Computed values

According to r²SCAN shifted to the HSE06 gap, rhombohedral Cr2S3 in R-3 has a static index of refraction (electronic only) of 3.28, an electronic dielectric constant of 10.7, a n(589 nm) of 3.80, a birefringence Δn at long wavelengths of 0.021, an optical anisotropy Δn (589 nm) of 0.053 and a direct absorption edge (α = 1 μm⁻¹) of 1.41 eV. According to r²SCAN shifted to the HSE06 gap, Ca<sub>3</sub>Fr<sub>4</sub>H<sub>10</sub> in I4/mmm has a static index of refraction (electronic only) of 1.80, an electronic dielectric constant of 3.25, a n(589 nm) of 1.86, a birefringence Δn at long wavelengths of 0.001, an optical anisotropy Δn (589 nm) of 0.003 and a V<sub>d</sub> of 20. At the r²SCAN+U shifted to the HSE06 gap level, AgZnFeF6 in P-31c shows a static index of refraction (electronic only) of 1.59, an electronic dielectric constant of 2.52, a n(589 nm) of 1.62, a birefringence Δn at long wavelengths of 0.014, an optical anisotropy Δn (589 nm) of 0.009 and a V<sub>d</sub> of 17. At the r²SCAN shifted to the HSE06 gap level, PbCl2-type ThS<sub>2</sub> in Pnma shows a static index of refraction (electronic only) of 2.84, an electronic dielectric constant of 8.06, a n(589 nm) of 3.07, a birefringence Δn at long wavelengths of 0.020, an optical anisotropy Δn (589 nm) of 0.047 and a direct absorption edge (α = 1 μm⁻¹) of 2.71 eV. According to r²SCAN+U shifted to the HSE06 gap, CrTiIrO6 in P42nm has a static index of refraction (electronic only) of 3.49, an electronic dielectric constant of 12.2, a n(589 nm) of 2.52, a birefringence Δn at long wavelengths of 0.014, an optical anisotropy Δn (589 nm) of 0.299 and a direct absorption edge (α = 1 μm⁻¹) of 0.97 eV. According to r²SCAN shifted to the HSE06 gap, SrCsF<sub>3</sub> in R-3c has a static index of refraction (electronic only) of 1.47, an electronic dielectric constant of 2.17, a n(589 nm) of 1.48, a birefringence Δn at long wavelengths of 0.002, an optical anisotropy Δn (589 nm) of 0.002 and a V<sub>d</sub> of 88. According to r²SCAN shifted to the HSE06 gap + spin-orbit coupling, Cs<sub>3</sub>NpO<sub>4</sub>(OH)<sub>2</sub>·3H<sub>2</sub>O in C2/c has a static index of refraction (electronic only) of 1.67, an electronic dielectric constant of 2.80, a n(589 nm) of 1.70, a birefringence Δn at long wavelengths of 0.123, an optical anisotropy Δn (589 nm) of 0.133 and a V<sub>d</sub> of 38. According to r²SCAN shifted to the HSE06 gap, ZnS in P3m1 has a static index of refraction (electronic only) of 2.28, an electronic dielectric constant of 5.21, a n(589 nm) of 2.37, a birefringence Δn at long wavelengths of 0.003, an optical anisotropy Δn (589 nm) of 0.003 and a V<sub>d</sub> of 20. Measurements on ZnS (phase not stated) find an electronic permittivity of 5.14 (298 K). Measurements on ZnS (wurtzite, P63mc) find a size of the birefringence of 0.004 (single crystal, at 1400 nm). Measurements on ZnS (zincblende, F-43m) find a refractive index of 2.36 (single crystal, n0). According to r²SCAN+rVV10 shifted to the HSE06 gap, Cs2MgI2Br2 in I4/mmm has a static index of refraction (electronic only) of 1.79, an electronic dielectric constant of 3.20, a n(589 nm) of 1.83, a birefringence Δn at long wavelengths of 0.020, an optical anisotropy Δn (589 nm) of 0.026 and a V<sub>d</sub> of 26. According to r²SCAN+rVV10 shifted to the HSE06 gap, trigonal LaCeSiCl2 in P3m1 has a static index of refraction (electronic only) of 3.20, an electronic dielectric constant of 10.2, a n(589 nm) of 2.73, a birefringence Δn at long wavelengths of 0.594, an optical anisotropy Δn (589 nm) of 0.991 and a direct absorption edge (α = 1 μm⁻¹) of 0.85 eV. At the r²SCAN+U shifted to the HSE06 gap level, Cr<sub>2</sub>GaYSr<sub>2</sub>O<sub>7</sub> in Ima2 shows a static index of refraction (electronic only) of 2.09, an electronic dielectric constant of 4.35, a n(589 nm) of 2.19, a birefringence Δn at long wavelengths of 0.176, an optical anisotropy Δn (589 nm) of 0.302 and a V<sub>d</sub> of 9.4. At the r²SCAN shifted to the HSE06 gap level, NbCaNa<sub>2</sub>F<sub>8</sub> in I-4m2 shows a static index of refraction (electronic only) of 1.51, an electronic dielectric constant of 2.29, a n(589 nm) of 1.55, a birefringence Δn at long wavelengths of 0.013, an optical anisotropy Δn (589 nm) of 0.039 and a direct absorption edge (α = 1 μm⁻¹) of 2.20 eV.